r²SCAN+rVV10 predicts that germanium-site rhodium in ordered GeSe0.75S0.25 (#2) (ordered alloy, host site 2i (neighbors: 1 × S, 2 × Se, ⟨d⟩ = 2.53 Å)) (remark: this charge state isn't settled) has a Bader charge of the Rh atom (defect charge -1) of 0.04 e.

r2SCAN gives Rh on Pb's site in tetragonal PbTiO3 (P4mm) (remark: this charge state isn't settled) a Bader charge of the Rh atom (defect charge +2) of 1.59 e and a Bader charge of the Rh atom (defect charge +1) of 1.35 e.